* dissociation of adsorbed CCHCHC(O)CHC into adsorbed CCHCHCCHC and O on Rh(111): rev-vdW-DF2 C-O separation at the saddle point for the dissociating bond 2.02 Å, ν‡ (magnitude of the imaginary frequency, fixed slab) 344 cm-1, net atomic Bader charges summed over the adsorbate in the transition state -1.17 e, zero-point vibrational energy correction to the forward reaction barrier -0.04 eV